First-principles data

We ran r2SCAN meta-GGA on PbLuH [P-6m2] and found that its interband ε2 (0.5 eV) is 0.00, its interband ε2 (0.75 eV) is 0.00, its interband ε2 (1 eV) is 0.03, its interband ε2 (1.25 eV) is 2.5, its interband ε2 (1.5 eV) is 9.4 and its interband ε2 (2 eV) is 18.
When CuNi3 [R-3m] is calculated with r2SCAN meta-GGA, the interband ε2 (3 eV) is 10 and the interband ε2 (5 eV) is 5.7.
We ran r2SCAN meta-GGA on SnMgSrBa [F-43m] and found that its interband ε2 (3 eV) is 6.5 and its interband ε2 (5 eV) is 3.7.
When Ga3IrCa2 [P6_3/mmc] is calculated with r2SCAN meta-GGA, the interband ε2 (0.5 eV) is 48, the interband ε2 (0.75 eV) is 28, the interband ε2 (1 eV) is 19, the interband ε2 (1.25 eV) is 19, the interband ε2 (1.5 eV) is 17 and the interband ε2 (2 eV) is 20.